Computed values

triclinic intermetallic Cs$_{3}$RbHg$_{4}$ [#1] by HSE12s+SOC (remark: doubtful: it includes the strain energy of another functional's geometry) → mixing energy relative to CsHg and RbHg in the P$\bar{1}$ structure 2.670 meV atom⁻¹